{"formula": "C₆Br₄O₆Ru₂", "sg": "C2/m, no. 12", "case": "at 1 GPa", "xc": "r2SCAN+D3(BJ)", "minimum optical phonon frequency ω_min at the Γ point (imaginary modes negative) [cm-1]": 37.93}
{"formula": "BaN₂", "sg": "C2/c, no. 15", "xc": "PBEsol", "minimum optical phonon frequency ω_min at the Γ point (imaginary modes negative) [cm-1]": 89.06}
{"formula": "AgBaGe₃", "sg": "I4mm, no. 107", "xc": "HSE12", "minimum optical phonon frequency ω_min at the Γ point (imaginary modes negative) [cm-1]": 79.55}
{"formula": "ordered Sn₀.₂₅Si₀.₇₅", "sg": "P3m1, no. 156", "case": "-1% uniaxial strain along [0001]", "xc": "r2SCAN", "minimum optical phonon frequency ω_min at the Γ point (imaginary modes negative) [cm-1]": 71.50, "isotropic average of the lattice thermal conductivity tensor at 300 K [W/(m·K)]": 56.41, "lattice thermal conductivity κ⊥ (normal to c) at 300 K [W/(m·K)]": 66.55, "c-axis phonon thermal conductivity κph at T = 300 K [W/(m·K)]": 36.13, "directionally averaged lattice thermal conductivity at 300 K without isotope scattering [W/(m·K)]": 65.18}
{"formula": "BiGa₂SbO₈", "sg": "Cmmm, no. 65", "xc": "r2SCAN", "minimum optical phonon frequency ω_min at the Γ point (imaginary modes negative) [cm-1]": 101.8}
{"formula": "LaYRu2Co2B4", "sg": "C222", "xc": "CHGNet 0.3.0 (machine-learned potential)", "minimum optical phonon frequency ω_min at the Γ point (imaginary modes negative) [cm-1]": 63.33}
{"formula": "ZnSc₂SiO₆", "sg": "R3, no. 146", "xc": "r2SCAN", "minimum optical phonon frequency ω_min at the Γ point (imaginary modes negative) [cm-1]": 69.31, "orientationally averaged electronic relative permittivity εr,∞": 3.992, "long-wavelength index of refraction (isotropic average)": 1.998, "optical anisotropy Δn (ne − no)": -0.054}
{"formula": "Ta₂Cr₂C₃", "sg": "C2/m, no. 12", "xc": "r2SCAN", "minimum optical phonon frequency ω_min at the Γ point (imaginary modes negative) [cm-1]": 129.0}
{"formula": "CaOCl", "sg": "C2/m, no. 12", "xc": "PBEsol+D3", "minimum optical phonon frequency ω_min at the Γ point (imaginary modes negative) [cm-1]": 101.6}
{"formula": "Al₂Ga₃BN₆", "sg": "P3m1, no. 156", "xc": "r2SCAN", "minimum optical phonon frequency ω_min at the Γ point (imaginary modes negative) [cm-1]": 84.44}
{"formula": "CdAsO₂Cl", "sg": "P2₁/m, no. 11", "xc": "SevenNet-0+D3(BJ) (machine-learned potential)", "minimum optical phonon frequency ω_min at the Γ point (imaginary modes negative) [cm-1]": -149.2}
{"formula": "Sn₂Pb₃S₄Se", "sg": "R3m, no. 160", "xc": "PET-OMAD-S (machine-learned potential)", "minimum optical phonon frequency ω_min at the Γ point (imaginary modes negative) [cm-1]": 32.18}
{"formula": "Hg₅S₂Se₂Te", "sg": "I4̄m2, no. 119", "xc": "PBEsol", "remark": "metallic, and in good metals electrons carry most of the heat; the lattice part leaves out scattering by electrons, so may be too high", "minimum optical phonon frequency ω_min at the Γ point (imaginary modes negative) [cm-1]": 13.43, "isotropic average of the lattice thermal conductivity tensor at 300 K [W/(m·K)]": 0.708, "lattice thermal conductivity κ⊥ (normal to c) at 300 K [W/(m·K)]": 0.736, "directionally averaged lattice thermal conductivity at 300 K without isotope scattering [W/(m·K)]": 0.710}
{"formula": "ZrZnCu₂Se₄", "sg": "I4̄2m, no. 121", "xc": "MACE-MPA-0 (machine-learned potential)", "minimum optical phonon frequency ω_min at the Γ point (imaginary modes negative) [cm-1]": 43.88}
{"formula": "AlInSc₂N₄", "sg": "P4mm, no. 99", "xc": "MACE-MPA-0 (machine-learned potential)", "minimum optical phonon frequency ω_min at the Γ point (imaginary modes negative) [cm-1]": -191.9}
{"formula": "Sc6InAlN8", "sg": "R3m", "xc": "r2SCAN", "minimum optical phonon frequency ω_min at the Γ point (imaginary modes negative) [cm-1]": 74.71, "isotropic average of the lattice thermal conductivity tensor at 300 K [W/(m·K)]": 10.56, "lattice thermal conductivity κ⊥ (normal to c) at 300 K [W/(m·K)]": 11.62, "directionally averaged lattice thermal conductivity at 300 K without isotope scattering [W/(m·K)]": 10.57}
{"formula": "AlS", "sg": "P6₃/mmc, no. 194", "xc": "PET-OMAD-S+D3(BJ) (machine-learned potential)", "minimum optical phonon frequency ω_min at the Γ point (imaginary modes negative) [cm-1]": 40.02}
{"formula": "Zn₃Mg₂SeTe₄", "sg": "R3m, no. 160", "xc": "r2SCAN", "minimum optical phonon frequency ω_min at the Γ point (imaginary modes negative) [cm-1]": 29.86, "isotropic average of the lattice thermal conductivity tensor at 300 K [W/(m·K)]": 10.56, "lattice thermal conductivity κ⊥ (normal to c) at 300 K [W/(m·K)]": 12.24, "directionally averaged lattice thermal conductivity at 300 K without isotope scattering [W/(m·K)]": 11.00}
{"formula": "Zr₂HfN", "sg": "C2, no. 5", "case": "+1% uniaxial strain along [100]", "xc": "MACE-MPA-0 (machine-learned potential)", "minimum optical phonon frequency ω_min at the Γ point (imaginary modes negative) [cm-1]": 78.48}
{"formula": "In4TeSe2S", "sg": "Cm", "case": "-4.5% biaxial strain in the (100) plane", "xc": "PET-MAD-S 1.6+D3(BJ) (machine-learned potential)", "minimum optical phonon frequency ω_min at the Γ point (imaginary modes negative) [cm-1]": 35.75}
{"formula": "TeOBr2", "sg": "Pca21", "xc": "r2SCAN+D3(BJ)", "remark": "doubtful: it relaxed to a cell whose proportions differ from the given one's by over 8%", "minimum optical phonon frequency ω_min at the Γ point (imaginary modes negative) [cm-1]": 17.34}
{"formula": "Al₂B₂AsBi₃", "sg": "C2, no. 5", "xc": "SevenNet-0 (machine-learned potential)", "minimum optical phonon frequency ω_min at the Γ point (imaginary modes negative) [cm-1]": 41.07}
{"formula": "In3GaSe3S", "sg": "Cm", "case": "at 6 GPa", "xc": "r2SCAN+D3(BJ)", "minimum optical phonon frequency ω_min at the Γ point (imaginary modes negative) [cm-1]": 44.58}
{"formula": "VWN₂", "sg": "P6̄, no. 174", "xc": "PBEsol", "minimum optical phonon frequency ω_min at the Γ point (imaginary modes negative) [cm-1]": 167.1, "phonon contribution to the basal-plane electrical resistivity at 300 K [μΩ cm]": 13.47, "ρc (phonon-limited, 300 K) [μΩ cm]": 10.14, "electron-phonon coupling strength λ": 0.385, "mean free path of electrons at 300 K [nm]": 7.238}
{"formula": "Al₂TeSe₄", "sg": "I4/m, no. 87", "xc": "PET-OMat-S (machine-learned potential)", "minimum optical phonon frequency ω_min at the Γ point (imaginary modes negative) [cm-1]": 98.25, "isotropic average of the lattice thermal conductivity tensor at 300 K [W/(m·K)]": 4.363, "lattice thermal conductivity κ⊥ (normal to c) at 300 K [W/(m·K)]": 3.862, "c-axis phonon thermal conductivity κph at T = 300 K [W/(m·K)]": 5.365, "directionally averaged lattice thermal conductivity at 300 K without isotope scattering [W/(m·K)]": 4.462}
{"formula": "Nb₂ZrC₂", "sg": "Immm, no. 71", "xc": "PBEsol", "minimum optical phonon frequency ω_min at the Γ point (imaginary modes negative) [cm-1]": 169.6, "electron-phonon coupling strength λ": 0.271, "mean free path of electrons at 300 K [nm]": 10.87}
{"formula": "SnScAgS₄", "sg": "Imma, no. 74", "xc": "PET-OMAD-S (machine-learned potential)", "minimum optical phonon frequency ω_min at the Γ point (imaginary modes negative) [cm-1]": 58.99, "isotropic average of the lattice thermal conductivity tensor at 300 K [W/(m·K)]": 2.238, "directionally averaged lattice thermal conductivity at 300 K without isotope scattering [W/(m·K)]": 2.246}
{"formula": "B19 TiAu", "sg": "Pmma", "case": "-1% biaxial strain in the (100) plane", "xc": "EAM (force field)", "minimum optical phonon frequency ω_min at the Γ point (imaginary modes negative) [cm-1]": 50.45}
{"formula": "PbSn₃Cs₄Sb₄", "sg": "P3m1, no. 156", "case": "-0.8% biaxial strain in the (10-10) plane", "xc": "r2SCAN", "minimum optical phonon frequency ω_min at the Γ point (imaginary modes negative) [cm-1]": 32.15}
{"formula": "Ga₅NP₄", "sg": "Imm2, no. 44", "xc": "PET-MAD-S 1.6 (machine-learned potential)", "minimum optical phonon frequency ω_min at the Γ point (imaginary modes negative) [cm-1]": 84.61, "isotropic average of the lattice thermal conductivity tensor at 300 K [W/(m·K)]": 27.91, "directionally averaged lattice thermal conductivity at 300 K without isotope scattering [W/(m·K)]": 28.91}
{"formula": "CuYOS", "sg": "P4/nmm, no. 129", "case": "at 5 GPa", "xc": "r2SCAN", "minimum optical phonon frequency ω_min at the Γ point (imaginary modes negative) [cm-1]": 68.68}
{"formula": "Ti3Rh2NiGaAl2", "sg": "Amm2", "xc": "PBEsol", "minimum optical phonon frequency ω_min at the Γ point (imaginary modes negative) [cm-1]": 120.3}